## Al3 In1 P4 (P-43m), Ge_P center, chemically ordered alloy
r²SCAN with HSE06 band edges results
remark: this method missed its lab check
most positive stable charge state: 1 e
minimum stable charge q_min: -1 e

## amorphous phase of In-Ga-Zn-O with 1:4:1 cation stoichiometry, Zn atom (bonded to 4 O; 2.48 Å from the defect) at interstitial H (charge +1; as a hydroxyl; nearest metals Ga at 2.4 Å, Zn at 2.5 Å, Ga at 3.1 Å, Ga at 3.2 Å and Ga at 3.3 Å)
r²SCAN results
remark: not checked against measurements; a learned potential made the glass; includes a lasting rearrangement of the glass; without the cell's charged background, about 0.2 eV higher per unit of positive charge; with the core hole its sign may differ
initial-state Zn 1s binding energy relative to the average for zinc in the defect-free film: 0.18 eV
initial-state Zn 1s core-level binding energy shift relative to the same atom in the defect-free structure: 0.09 eV

## wurtzite aluminum nitride, Ca_Al–Zr_Al center, charge -1, spin 1/2, about Cs symmetry, nucleus: Zr with 5 N at 2.07 to 2.73 Å, part of the defect and with the most spin
HSE06 results
remark: not checked against measurements
⁹¹Zr quadrupole coupling constant C_Q: -12.9 MHz
η_EFG: 0.41

## amorphous In-Ga mixed oxide with a molar In-to-Ga ratio of 2:1, O atom (bonded to 3 In and 1 Ga at 1.89 to 2.44 Å), quenched sample no. 7, free of defects
LAK on r²SCAN geometries results
remark: such values missed their lab check; a learned potential made the glass; the sign means little, as η is near 1
¹⁷O quadrupole coupling C_Q (eQV_zz/h): -2.29 MHz

## aluminum interfacial diffusion at the coincidence-lattice interface of Cu(111) against W(110), 10:8 surface unit cells, twist angle 5.3°, in-plane strain in W of -0.3% and -2.3%
PBEsol results
remark: the same calculation in r2SCAN missed its lab check; an idealized interface
activation energy for migration of the Al–vacancy pair on Cu sites along [-101]: 1.02 eV
activation energy for migration of the Al–vacancy pair on Cu sites along [1-21]: 0.94 eV

## SiO2 on Si0.75Ge0.25(001) strained to Si, Si dangling bond (backed by two Si and one Ge, a model of the Pb1 centre) with added O near the interface, 1.0 Å into the Si0.75Ge0.25 from interface 1
HISS results
remark: one site in one model; the site was built around H, so may be tight; a lower structure may be missing; the passivant also bonds to other atoms; its rebonding leaves an atom further out short of a bond; its depth differs with its charge; not checked against measurements
passivation energy ΔE_pass w.r.t. molecular O2 at E_F − E_VBM = E_g/2 in Si0.75Ge0.25 (< 0 if exothermic): -4.49 eV
passivation reaction energy (negative if exothermic) from H2O, releasing H2 (Fermi level at mid-gap of Si0.75Ge0.25): -1.74 eV

## beta-gallium oxide, Bi_Ga center, Ga site with 6 O ligands, mean bond length 2.00 Å, net spin moment 0 μB when the charge is +2 and 1 μB when it is +1
HISS results
remark: the host also self-traps holes; such values missed their lab check
vertical PL energy, valence band hole captured by the defect at q = +1: 1.37 eV
vertical valence-band-to-defect transition energy, initial charge +2: 4.16 eV

## zircon-type hafnium silicate, B_Si–Y_Hf center, charge 0, Cs symmetry, local vibrational mode: the highest of 3
r²SCAN results
remark: its lab check passed, but had no case like this
Δω_harm (¹¹B→¹⁰B at defect B): 37.8 cm^-1

## W (tungsten) (Im-3m), random substitution of tungsten by molybdenum, concentration of 25.0 per 100 host sites
PBEsol results
Fermi-level DOS per atom: 0.48 states/(eV atom)

## Al3 Hf1 (I4/mmm), freestanding 0.81 nm (101) film, D022, 9 layers thick, both faces Al-terminated, termination plane 0.90 Å over the next Al layer, T = 300 K, conduction along [1-1-1]
PBEsol on rescaled r²SCAN geometries results
remark: not checked against measurements; partly reconstructed from the ideal cut
width-normalized ballistic conductance: 3.12 G₀/nm
area-normalized ballistic conductance: 0.300 ×10¹⁵ S/m²
ballistic conductance per area normalized to the bulk value: 0.619
conductivity ratio σ/σ_bulk assuming equal, constant relaxation times: 0.478

## amorphous phase of In-Ga-Zn-O with 2:1:3 cation stoichiometry, O atom (bonded to 3 In and 1 Zn; 2.85 Å from the defect) at an O vacancy holding one H (charge -1; as H on metal; the missing O was bonded to 2 In and 2 Zn; nearest metals In at 1.4 Å, In at 2.3 Å, Zn at 2.4 Å, Zn at 3.1 Å and Zn at 3.1 Å)
HSE06 on r²SCAN geometries results
remark: such values missed their lab check; a learned potential made the glass; it may ionize in a larger cell; metals trap two of the electrons, and in HSE06 such forms are almost never as stable as charge +1
¹⁷O quadrupole coupling C_Q (eQV_zz/h): 2.74 MHz

## Al(CH3)2Cl* → Al(CH3)Cl* + CH3* on Al-terminated Al3Ta(110) with 8.6 CH3O nm⁻² preadsorbed, periodic surface cell of 1.4 square nanometres
r²SCAN+rVV10//rev-vdW-DF2 results
remark: the same calculation in rev-vdW-DF2 missed its lab check on clean surfaces' barriers; an adsorbed state may be short-lived; the layer has a lower arrangement that the search missed; the surface itself rearranges; the layer rearranges into a higher form than its reference, and a lower one may exist
activation energy from the adsorbed reactant: 1.78 eV

## Mo (molybdenum) (Im-3m), Cl_Mo–S_Mo defect pair, supercell of 108 sites, pair 2.84 Å apart on sites 2.73 Å apart, no host atom adjacent to both
r²SCAN results
remark: this method missed its lab check on indium's pairs in Cu and Ag
binding energy E_b (positive values indicate an attractive interaction): 0.960 eV

## Hf0.5Zr0.5O2 (polar orthorhombic Pca2₁) doped with Ca on 6.25% of the cation sublattice and charge-balanced by vacancies on 3.12% of O sites, +2% biaxial strain relative to the polar phase's (111) plane, lowest-energy orientation for this phase, one Hf15Zr15Ca2O62 SQS cell
r²SCAN results
remark: not checked against measurements
pseudocubic short-axis length: 5.101 Å
b_pc (a_pc ≤ b_pc ≤ c_pc): 5.148 Å
longest pseudocubic axis: 5.306 Å

## gaseous TiC6Cl2H14O2, the monomer of Ti2(OiPr)4Cl4, from the crystal with space group P21/c, 2 formula units per primitive cell
rev-vdW-DF2 results
harmonic frequency of the softest vibrational mode: 7 cm^-1

## monoclinic HfO2 (P21/c), Ba on Hf's site next to W on Hf's site, charge +1, spin 1/2, about C1 symmetry, nucleus: Hf with 8 O at 2.02 to 2.88 Å, 2.17 Å from the atom with the most spin
DD-PBE0 on HSE06 geometries results
remark: a lower, rearranged state exists; the isotropic part lacks core polarization
Hf-177 isotropic HFCC: -9.69 MHz
¹⁷⁷Hf dipolar HFC A_dip (A∥ = A_iso + 2A_dip): -0.56 MHz